First-principles data

r2SCAN meta-GGA predicts that the (110) SnAlInMgSb4 surface [I-4, #82] has a γ_surf of 0.53 J/m².
r²SCAN+rVV10 predicts that the (105) Ac2O2Te surface [I4/mmm, #139] has a γ_surf of 0.91 J/m².